Crystal & Space group & System & Theory & Remark & Result \\
\hline
alpha-quartz silicon dioxide & P3_221 & defect pair of a K interstitial and Mg replacing Si (K_{i}–Mg_{Si}), charge -1, atom: Mg with 4 O at 1.85 to 1.95 Å, part of the defect & HSE06 ΔSCF on r2SCAN geometries & such values missed their lab check, which had only other elements; the frozen core may make Mg's shifts 10 to 20% too large & Mg 2p binding energy minus that of magnesium substituting for silicon in charge state -2 1.40 eV \\
wurtzite ZnO & P63mc & Ga on Zn's site next to Mg on Zn's site, charge +1, atom: Mg with 4 O at 1.95 to 2.00 Å, part of the defect & HSE06 ΔSCF on r2SCAN geometries & such values missed their lab check, which had only other elements; the frozen core may make Mg's shifts 10 to 20% too large & Mg 2p binding energy minus that of magnesium substituting for zinc in charge state 0 0.59 eV \\
InGaZnO4 (IGZO) & P2/m & defect pair of a Zn vacancy and Mg replacing Zn (V_{Zn}–Mg_{Zn}), Ga and Zn ordered in rows, charge -2, atom: Mg with 5 O at 1.96 to 2.08 Å, part of the defect & r2SCAN ΔSCF & such values missed their lab check, which had only other elements; the frozen core may make Mg's shifts 10 to 20% too large & Mg 2p binding energy minus that of magnesium substituting for zinc in charge state 0 -0.86 eV; Mg 2p initial-state CLS vs. Mg_Zn (q = 0) -0.87 eV; Mg 2p XPS shift due to final-state effects (referenced to magnesium substituting for zinc in the 0 charge state) 0.01 eV \\
alpha-aluminum oxide & - & defect pair of an O vacancy and Mg replacing Al (V_{O}–Mg_{Al}), charge -1, atom: Mg with 5 O at 1.96 to 2.19 Å, part of the defect & HSE06 ΔSCF on r2SCAN geometries & such values missed their lab check, which had only other elements; the frozen core may make Mg's shifts 10 to 20% too large & Mg 2p binding energy minus that of magnesium substituting for aluminum in charge state -1 -0.05 eV \\
MgO (magnesia) & - & Hf replacing Mg (Hf_{Mg}), charge +2, atom: Mg with 6 O at 2.04 to 2.17 Å, 3.1 Å from the defect & PBEsol ΔSCF on r2SCAN geometries & such values missed their lab check, which had only other elements; the frozen core may make Mg's shifts 10 to 20% too large & Mg 2p binding energy shift with respect to the pristine bulk 0.88 eV \\
HfZrO4 & Pc & Mg on Hf's site next to a vacancy of O, polar orthorhombic phase, Hf and Zr in alternate (001) planes, charge -2, on the O site with 2 Hf at 2.13 to 2.25 Å and 2 Zr at 2.13 to 2.26 Å, atom: Mg with 6 O at 2.05 to 2.22 Å, part of the defect & PBEsol ΔSCF on r2SCAN geometries & such values missed their lab check, which had only other elements; the frozen core may make Mg's shifts 10 to 20% too large & Mg 2p binding energy minus that of magnesium substituting for hafnium in charge state -2 -0.30 eV \\
monoclinic hafnia & P2_1/c & defect pair of Mg replacing Hf and F replacing O (Mg_{Hf}–F_{O}), charge -1, on the O site with 3 Hf at 2.04 to 2.14 Å, atom: Mg with 6 O at 2.01 to 2.48 Å and 1 F at 2.19 Å, part of the defect & PBEsol ΔSCF on r2SCAN geometries & such values missed their lab check, which had only other elements; the frozen core may make Mg's shifts 10 to 20% too large & Mg 2p binding energy minus that of magnesium substituting for hafnium in charge state -2 0.47 eV \\
GaN (gallium(III) nitride) & - & defect pair of a N vacancy and Mg replacing Ga (V_{N}–Mg_{Ga}), charge +2, atom: Mg with 3 N at 1.96 to 1.97 Å, part of the defect & HSE06 ΔSCF on r2SCAN geometries & such values missed their lab check, which had only other elements; the frozen core may make Mg's shifts 10 to 20% too large & Mg 2p binding energy minus that of magnesium substituting for gallium in charge state -1 2.10 eV \\